- bixbyite indium sesquioxide [Ia-3], Cd incorporated on the In sublattice, indium site of C2 point symmetry, defect with charge -1 e: r2SCAN meta-GGA Cd-O bond length (2 nearest O atoms) 2.23 Å, harmonic cadmium–oxygen stretch constant for the 2 closest oxygen atoms 4.8 eV/Å², cadmium–oxygen separation for the 3rd to 4th closest neighbouring oxygen atoms 2.33 Å, spring constant for stretching between cadmium and the 3rd to 4th closest oxygen atoms 2.3 eV/Å², distance from Cd to each of its 5th through 6th closest O neighbors 2.35 Å, k_stretch(Cd–O) for the 5th–6th nearest O 2.3 eV/Å²